Crystal & System & Theory & Remark & Result \\
\hline
gaseous Ir(OAc)2 & name: bis(acetato)iridium & G0W0@ωB97X-D3(BJ)//ωB97X-D3(BJ) & not checked against measurements & electron binding energy of occupied level 19, numbered downward from the highest with degenerate levels taken together 17.3 eV; electron binding energy of occupied level 20, numbered downward from the highest with degenerate levels taken together 18.9 eV; electron binding energy of occupied level 21, numbered downward from the highest with degenerate levels taken together 24.6 eV; electron binding energy of occupied level 22, numbered downward from the highest with degenerate levels taken together 30.6 eV; electron binding energy of occupied level 23, numbered downward from the highest with degenerate levels taken together 33.9 eV \\
gaseous SiCl(NMe2)2 & name: chlorobis(dimethylamido)silicon & G0W0@ωB97X-D3(BJ)//ωB97X-D3(BJ) & not checked against measurements & electron binding energy of occupied level 19, numbered downward from the highest with degenerate levels taken together 20.5 eV; electron binding energy of occupied level 20, numbered downward from the highest with degenerate levels taken together 21.1 eV; electron binding energy of occupied level 21, numbered downward from the highest with degenerate levels taken together 23.1 eV; electron binding energy of occupied level 22, numbered downward from the highest with degenerate levels taken together 24.6 eV; electron binding energy of occupied level 23, numbered downward from the highest with degenerate levels taken together 27.8 eV; electron binding energy of occupied level 24, numbered downward from the highest with degenerate levels taken together 28.2 eV \\
gaseous Ir(MeCp)(C4H6) & name: (butadiene)(methylcyclopentadienyl)iridium & G0W0@ωB97X-D3(BJ)//ωB97X-D3(BJ) & not checked against measurements & electron binding energy of occupied level 19, numbered downward from the highest with degenerate levels taken together 21.6 eV; electron binding energy of occupied level 20, numbered downward from the highest with degenerate levels taken together 22.5 eV; electron binding energy of occupied level 21, numbered downward from the highest with degenerate levels taken together 24.0 eV; electron binding energy of occupied level 22, numbered downward from the highest with degenerate levels taken together 25.4 eV; electron binding energy of occupied level 23, numbered downward from the highest with degenerate levels taken together 27.3 eV \\
gaseous Os(OH)4 & name: tetrahydroxoosmium & G0W0@ωB97X-D3(BJ)//ωB97X-D3(BJ) & not checked against measurements; a ground state's spin is unsure & electron binding energy of occupied level 19, numbered downward from the highest with degenerate levels taken together 30.2 eV; electron binding energy of occupied level 20, numbered downward from the highest with degenerate levels taken together 31.0 eV; electron binding energy of occupied level 21, numbered downward from the highest with degenerate levels taken together 31.9 eV \\
gaseous Rh(OAc) & name: (acetato)rhodium & G0W0@ωB97X-D3(BJ)//ωB97X-D3(BJ) & not checked against measurements & electron binding energy of occupied level 19, numbered downward from the highest with degenerate levels taken together 32.4 eV \\
gaseous Ti(NHtBu)(OMe)3 & name: (tert-butylamido)trimethoxotitanium & G0W0@ωB97X-D3(BJ)//ωB97X-D3(BJ) & not checked against measurements & electron binding energy of occupied level 19, numbered downward from the highest with degenerate levels taken together 18.1 eV; electron binding energy of occupied level 20, numbered downward from the highest with degenerate levels taken together 21.7 eV; electron binding energy of occupied level 21, numbered downward from the highest with degenerate levels taken together 22.3 eV; electron binding energy of occupied level 22, numbered downward from the highest with degenerate levels taken together 23.7 eV; electron binding energy of occupied level 23, numbered downward from the highest with degenerate levels taken together 26.9 eV; electron binding energy of occupied level 24, numbered downward from the highest with degenerate levels taken together 29.8 eV \\